Calculated properties

compound  space group  theory  result
orthorhombic Mn$_4$AuB$_4$  Immm, No. 71  PBEsol  modulus of rigidity 140 GPa; Young's modulus E 351 GPa
Be4ZrN4  Cmcm  HSE06 with spin-orbit coupling where it matters, at 300 K  hole density-of-states effective mass (HSE06) 2.83 m0
tetragonal Li$_2$Pt$_2$Ga$_3$Si(101) slab  P-4m2, No. 115  r²SCAN  surface energy σ 0.67 J m-2
pyrochlore La$_2$Ce$_2$O$_7$  -  r2SCAN+rVV10  ε(0) 23.7
hexagonal IrB(21-31) slab  P-6m2, No. 187  r²SCAN  surface energy σ 2.06 J m-2
LuB  Cmcm  r²SCAN  ρ 9.32 g/cm3; energy relative to competing phases 108 meV per atom; cohesive energy E$_c$ 5.73 eV/atom; density of states at the Fermi level 0.52 per eV per atom
CaPtO3  Cmcm  r2SCAN+rVV10  E$_{form}$ -1.85 eV/atom
tetragonal LiIn$_2$Al$_2$As$_3$Te$_2$  I-4m2, No. 119  r2SCAN+rVV10  ρ 4.67 g/cm3; energy relative to competing phases 35 meV per atom; cohesive energy E$_c$ 3.44 eV/atom